Computed values

BeTeO4 [I-4] / DFT (r2SCAN) / lowest optical phonon frequency at Γ (imaginary shown as negative): 157.5 1/cm
CoNiTe2 [P-3m1], pressurized to 10 GPa / DFT-PBE / lowest optical phonon frequency at Γ (imaginary shown as negative): 116.1 1/cm
CdO [P42/mnm] / DFT-PBEsol / lowest optical phonon frequency at Γ (imaginary shown as negative): 24.52 1/cm
Cd4Te3Se [P-43m] / DFT (LDA) / lowest optical phonon frequency at Γ (imaginary shown as negative): 34.97 1/cm